We ran DFT (PBE) on MgGeO3 (Cm) and found that its shortest distance from O to its first shell of neighbours is 1.733 Å and its longest distance from O to its first shell of neighbours is 2.200 Å.